Formula	Symmetry	Functional	Formation energy [eV/atom]
orthorhombic Ge3N2O3	Cmc2_1, No. 36	DFT (PBEsol)	-0.89